Relaxed structures from a DFT study of SiCl4 adsorbed on Si-terminated C54-TiSi2(111) precovered with 3.3 (Cp) per nm²

They can include metastable forms and reference structures, such as a clean host or a free molecule. Learned potentials proposed many of the starting structures, and made any amorphous part.

A slab (C30Cl4H30Si65Ti32), relaxed in rev-vdW-DF2 with the first 40 atoms held:
161
Lattice="13.9682 0 0 -5.9337 13.0041 0 0 0 27.5" pbc="T T F"
Si 10.981 0.555 6
Si 1.509 2.181 6
Si 6.006 3.806 6
Si 10.502 5.432 6
Si 1.03 7.057 6
Si 5.526 8.683 6
Si -3.946 10.308 6
Si 0.551 11.934 6
Si 8.08 1.548 6.934
Si -1.392 3.174 6.934
Si 3.104 4.799 6.934
Si 7.601 6.425 6.934
Si -1.871 8.05 6.934
Si 2.625 9.676 6.934
Si 7.122 11.301 6.934
Si -2.35 12.927 6.934
Ti 13.449 0.798 7.256
Ti 3.977 2.423 7.256
Ti 8.473 4.049 7.256
Ti -0.999 5.674 7.256
Ti 3.498 7.3 7.256
Ti 7.994 8.925 7.256
Ti -1.478 10.551 7.256
Ti 3.019 12.176 7.256
Ti 6.051 0.165 8.19
Ti 10.548 1.791 8.19
Ti 1.076 3.416 8.19
Ti 5.572 5.042 8.19
Ti 10.068 6.667 8.19
Ti 0.597 8.293 8.19
Ti 5.093 9.918 8.19
Ti -4.379 11.544 8.19
Si 1.948 1.04 8.512
Si 6.445 2.666 8.512
Si 10.941 4.291 8.512
Si 1.469 5.917 8.512
Si 5.965 7.542 8.512
Si -3.506 9.168 8.512
Si 0.99 10.793 8.512
Si 5.486 12.419 8.512
Si 12.962 2.104 9.449
Si 3.52 3.706 9.446
Si -1.927 11.829 9.447
Si 8.484 0.457 9.45
Si 8.008 5.34 9.452
Si -1.451 6.962 9.456
Si 3.057 8.571 9.452
Si 7.538 10.218 9.467
Si 4.34 1.275 9.716
Si 8.836 2.933 9.738
Si 3.869 6.165 9.712
Si 8.366 7.794 9.728
Si -1.11 9.43 9.73
Si 3.379 11.033 9.717
Si -0.625 4.558 9.765
Si 7.867 12.692 9.76
Si 1.451 2.307 10.542
Si 5.931 3.941 10.541
Si 0.974 7.164 10.537
Si 10.916 0.67 10.553
Si 10.461 5.543 10.578
Si 5.455 8.796 10.581
Si -3.991 10.406 10.557
Si 0.463 12.046 10.585
Ti 6.806 1.538 11.125
Ti 1.859 4.78 11.139
Ti -3.123 8.013 11.128
Ti 1.379 9.661 11.149
Ti -3.604 12.903 11.139
Ti 11.324 3.151 11.211
Ti 6.352 6.412 11.171
Ti 5.849 11.282 11.169
Ti 3.918 2.49 11.889
Ti 3.48 7.377 11.877
Ti 7.888 8.976 11.909
Ti -1.57 10.653 11.919
Ti 2.879 12.213 11.88
Ti 13.384 0.869 12.046
Ti 8.389 4.082 12.008
Ti -1.073 5.778 12.004
Si 4.835 0.108 12.241
Si 9.272 1.702 12.179
Si -0.172 3.421 12.234
Si 4.328 5.014 12.22
Si 8.843 6.617 12.223
Si -0.698 8.328 12.18
Si 3.857 9.86 12.247
Si 8.26 11.499 12.188
Si 1.644 1.93 12.905
Si 1.202 7.022 12.881
Si -3.874 10.076 12.92
Si 11.005 0.223 12.984
Si 6.063 3.458 12.959
Si 10.61 5.103 13.045
Si 5.647 8.384 13.121
Si 0.669 11.587 13.123
H 4.008 2.459 13.937
C 2.946 2.34 14.341
H -1.714 7.133 14.346
H 7.979 4.983 14.647
C 12.816 0.765 14.739
H 13.108 1.809 14.656
H 9.671 2.873 14.717
C 7.725 3.926 14.712
C -1.767 6.095 14.665
C 8.595 2.833 14.833
H 2.492 4.522 14.761
H -5.161 12.682 14.83
H 0.356 5.502 14.915
C 7.722 12.66 14.883
H 3.141 0.171 14.999
C 11.44 0.315 14.996
C 6.362 3.429 14.976
C -0.7 5.279 15.049
C 2.52 3.504 15.146
C 10.948 5.422 15.07
C 5.547 8.276 15.11
C 0.475 11.219 15.1
C 7.841 1.684 15.218
H -1.797 11.333 15.207
C 2.869 1.188 15.276
C 6.509 2.038 15.336
H 3.375 7.621 15.299
H 5.424 9.351 15.31
C -0.898 10.729 15.315
C 6.93 11.533 15.268
H 8.256 0.686 15.355
H 10.683 0.984 15.412
H 5.572 4.071 15.375
H 10.072 6.001 15.382
C 1.335 10.073 15.44
H 2.424 10.087 15.404
H 7.321 10.529 15.423
C 5.612 11.93 15.382
H 0.735 12.198 15.526
H 5.679 1.386 15.605
C 4.417 7.431 15.554
H 7.756 8.037 15.622
C 6.741 7.652 15.721
C 0.539 8.999 15.749
C -0.844 9.405 15.672
H 4.76 11.31 15.659
C -1.218 4.149 15.751
C 11.375 4.246 15.803
H -1.702 8.765 15.878
H 0.884 8 16.015
H -0.612 3.357 16.188
H 10.71 3.566 16.33
C 4.909 6.399 16.304
C 2.196 3.067 16.402
C 6.349 6.539 16.409
C 2.407 1.638 16.482
H 4.321 5.599 16.757
H 7.002 5.858 16.955
H 1.828 3.689 17.218
H 2.215 1.024 17.36
Cl -4.241 10.821 17.405
Cl 13.496 0.099 18.533
Cl 6.741 9.871 18.547
Si 8.257 11.203 18.776
Cl -4.92 11.018 20.644

A slab (C30Cl4H30Si65Ti32), relaxed in rev-vdW-DF2 with the first 40 atoms held:
161
Lattice="13.9682 0 0 -5.9337 13.0041 0 0 0 27.5" pbc="T T F"
Si 10.981 0.555 6
Si 1.509 2.181 6
Si 6.006 3.806 6
Si 10.502 5.432 6
Si 1.03 7.057 6
Si 5.526 8.683 6
Si -3.946 10.308 6
Si 0.551 11.934 6
Si 8.08 1.548 6.934
Si -1.392 3.174 6.934
Si 3.104 4.799 6.934
Si 7.601 6.425 6.934
Si -1.871 8.05 6.934
Si 2.625 9.676 6.934
Si 7.122 11.301 6.934
Si -2.35 12.927 6.934
Ti 13.449 0.798 7.256
Ti 3.977 2.423 7.256
Ti 8.473 4.049 7.256
Ti -0.999 5.674 7.256
Ti 3.498 7.3 7.256
Ti 7.994 8.925 7.256
Ti -1.478 10.551 7.256
Ti 3.019 12.176 7.256
Ti 6.051 0.165 8.19
Ti 10.548 1.791 8.19
Ti 1.076 3.416 8.19
Ti 5.572 5.042 8.19
Ti 10.068 6.667 8.19
Ti 0.597 8.293 8.19
Ti 5.093 9.918 8.19
Ti -4.379 11.544 8.19
Si 1.948 1.04 8.512
Si 6.445 2.666 8.512
Si 10.941 4.291 8.512
Si 1.469 5.917 8.512
Si 5.965 7.542 8.512
Si -3.506 9.168 8.512
Si 0.99 10.793 8.512
Si 5.486 12.419 8.512
Si 8.484 0.46 9.45
Si 3.519 3.705 9.447
Si -1.927 11.825 9.447
Si 12.963 2.1 9.451
Si 8.009 5.34 9.453
Si -1.451 6.959 9.457
Si 3.058 8.57 9.452
Si 7.536 10.218 9.466
Si 4.339 1.273 9.716
Si 8.837 2.933 9.739
Si 3.869 6.163 9.712
Si 8.366 7.793 9.729
Si -1.11 9.426 9.727
Si 3.379 11.032 9.715
Si -0.625 4.556 9.766
Si 7.87 12.688 9.767
Si 1.452 2.306 10.548
Si 5.931 3.94 10.542
Si 0.969 7.163 10.535
Si 10.916 0.668 10.555
Si 10.462 5.547 10.579
Si 5.457 8.797 10.579
Si -4.002 10.406 10.554
Si 0.464 12.046 10.585
Ti 6.807 1.537 11.128
Ti 1.859 4.78 11.14
Ti -3.121 8.018 11.126
Ti 1.378 9.66 11.145
Ti -3.604 12.9 11.138
Ti 11.325 3.15 11.211
Ti 6.352 6.412 11.173
Ti 5.853 11.28 11.178
Ti 3.913 2.485 11.893
Ti 3.483 7.375 11.876
Ti 7.894 8.978 11.909
Ti -1.563 10.652 11.906
Ti 2.881 12.215 11.876
Ti 13.379 0.87 12.046
Ti 8.384 4.083 12.009
Ti -1.072 5.781 12.002
Si 4.839 0.102 12.241
Si 9.27 1.702 12.178
Si -0.166 3.421 12.236
Si 4.325 5.01 12.223
Si 8.85 6.616 12.229
Si -0.7 8.329 12.196
Si 3.855 9.858 12.241
Si 8.26 11.501 12.213
Si 1.64 1.911 12.913
Si 1.206 7.026 12.875
Si -3.856 10.094 12.912
Si 11.001 0.223 12.99
Si 6.057 3.452 12.96
Si 10.611 5.081 13.043
Si 5.648 8.387 13.116
Si 0.674 11.578 13.123
H 4.008 2.436 13.94
C 2.954 2.274 14.351
H -1.873 7.194 14.388
H 13.094 1.821 14.637
H 7.928 5.016 14.634
H 9.654 2.934 14.714
C 7.692 3.955 14.707
C -1.845 6.148 14.688
C 12.785 0.787 14.77
C 8.58 2.878 14.834
H 3.188 0.079 14.899
H 2.458 4.426 14.876
H 0.316 5.72 14.945
C 11.395 0.367 14.999
C 6.339 3.437 14.979
H -5.213 12.681 14.95
C 7.669 12.682 15.001
C -0.72 5.405 15.053
C 10.924 5.367 15.065
C 5.567 8.292 15.104
C 0.6 11.222 15.104
C 2.906 1.078 15.23
C 7.846 1.719 15.227
C 2.515 3.392 15.214
C 6.509 2.051 15.346
H 3.421 7.571 15.319
H 5.41 9.366 15.292
H 2.619 10.184 15.292
H 8.278 0.729 15.37
H 10.639 1.064 15.369
H 5.537 4.069 15.371
H 10.01 5.87 15.399
C 1.537 10.122 15.402
C -0.73 10.671 15.419
H -1.658 11.234 15.359
C 6.852 11.588 15.419
C 5.534 12.002 15.459
H 0.837 12.215 15.51
H 5.691 1.385 15.62
C 4.47 7.416 15.567
H 7.79 8.12 15.581
C -1.15 4.215 15.715
C 6.787 7.712 15.709
H 7.22 10.592 15.654
H 4.668 11.404 15.742
C 11.441 4.203 15.763
C 0.815 9.02 15.779
C -0.589 9.359 15.79
H 1.223 8.044 16.043
H -0.485 3.456 16.121
H -1.394 8.677 16.057
H 10.831 3.452 16.26
C 5.001 6.409 16.324
C 6.437 6.594 16.413
C 2.447 1.462 16.46
C 2.212 2.889 16.451
Cl -4.075 10.088 16.472
H 4.442 5.601 16.797
H 7.118 5.94 16.959
H 2.271 0.802 17.309
H 1.842 3.465 17.299
Cl 10.271 7.242 18.122
Si -4.183 9.213 18.316
Cl 7.895 9.395 19.038
Cl -2.863 10.123 19.566
